In3Ga2AlSb6 (Cm) was studied in PET-MAD-S 1.6 (machine-learned potential), where its softest optical mode frequency at q = 0 (negative if unstable) equals 36.42 cm^-1.
Zr4AlN3 (P63/mmc) was studied in PET-OMat-S (machine-learned potential), where its Hill shear modulus equals 108.2 GPa, its E_VRH equals 267.9 GPa, its C11 equals 313.6 GPa, its C12 equals 103.6 GPa, its C13 equals 102.2 GPa and its C33 equals 293.5 GPa.
Within MACE-MPA-0 (machine-learned potential), B2 RuTi (Pm-3m) is found to have a compression modulus of 232 GPa.
GeBi2Te4 (R-3m) was studied in LDA, where its compression modulus equals 41 GPa.
YIn2N3 (P-3m1) was studied in LDA, where its C33 equals 328.7 GPa, its C44 equals 85.54 GPa, its Poisson's ratio from the Hill-averaged bulk and shear moduli equals 0.274, its polycrystalline longitudinal elastic wave velocity vl equals 6.395 km/s, its transverse elastic wave velocity in the polycrystal equals 3.570 km/s and its θD from elastic constants equals 505.5 K.
CeAlGe (I41md) was studied in GGA-PBEsol, where its DOS near EF (about ±0.2 eV) equals 2.162 states/eV per atom, its spin polarization near EF equals 76.93 % and its highest spin magnetic moment among all atomic sites equals 0.695 μB.
ZrWC2 (P-6m2) (+2.4% uniaxial strain along [1-100]) was studied in GGA-PBEsol, where its ⟨ε⊥⟩ equals -0.486 %.
NaS (P63/mmc) was studied in r²SCAN, where its formation energy per atom equals -0.35 eV/atom. Measurements on NaS (P-62m) find a formation enthalpy of -48.1 kcal/mol (298 K).
Within GGA-PBE, a sheet of SnPtS4 (+1% biaxial strain in its plane) is found to have a mean NN distance of 2.447 Å, a distance between the outermost atomic planes of 2.779 Å, a distance from sulfur to the closest atom in its first coordination shell of 2.413 Å and a longest S bond length in the first coordination shell of 2.598 Å.
TiPt2NiSi4 (Pm) was studied in LDA, where its calculated bandgap energy equals 0.00 eV.
Within GGA-PBEsol, D03 Fe3Ni (at 3 GPa) is found to have a lattice constant a of 5.594 Å, a theoretical density of 8.584 g/cm3, a mean NN distance of 2.422 Å, a distance from nickel to the closest atom in its first coordination shell of 2.422 Å, a longest Ni bond length in the first coordination shell of 2.422 Å and a relative change in volume ΔV/V0 of -1.399 %.
Au2AsPO8 (C2) (+1% biaxial strain in the (001) plane) was studied in HSE06@PBE, where its calculated Eg^dir equals 3.505 eV.